DFT results

## cubic TiCr<sub>2</sub>O<sub>8</sub> [#198]
r2SCAN+rVV10 results
net moment: 0.00 μB per atom

## monoclinic CsC<sub>4</sub>Bi<sub>2</sub>Se [#10]
DFT-r2SCAN results
net moment: 0.00 μB per atom